Calculated properties

With r2SCAN, we obtain for a (0 1 3) slab of Ca2Ga3 (space group Immm) (remark: perhaps lowered by a distortion) a surface energy of 0.83 J/m^2.
With r2SCAN, we obtain for the (102) surface of CaScPd2 (space group P4/mmm) a surface energy of 1.09 J/m^2.